First-principles data

InGaP2 in Pmn21, bands: hse06, direction: fastest, kelvin: 300, field: 20, length: 50
functional: ensemble Monte Carlo (on r2SCAN's valleys corrected by HSE06)
mean velocity of electrons over their first 50 nm at 20 kV/cm: 1.20 10⁷ cm/s
electron mobility along the field by Monte Carlo: 1400 cm²/(V s)